Simulation summary

FeNi4Rh in #191 by r2SCAN -> free-carrier plasma energy without interband screening 4.72 eV, smallest principal Drude plasma energy ħω_p 4.50 eV, lowest plasmon energy ħω_pl 8.94 eV, plasmonic quality factor −ε1/ε2 at 633 nm 0.36, solar energy absorption of an opaque layer 32 %, fraction of daylight transmitted by a 10-nm-thick film 14 %